{"formula": "bare Co(0001)", "case": "As atom (bonded to 3 H, and to Co of the surface) of intact adsorbed AsH3, coverage 1.19 per nm²", "xc": "r2SCAN+rVV10", "remark": "at best metastable, as a reacted form is lower", "interatomic distance between bonded As and H atoms [angstrom]": 1.51, "length of the As-Co bond to the substrate [angstrom]": 2.31, "height relative to the topmost heavy atom of the surface before adsorption [angstrom]": 2.4}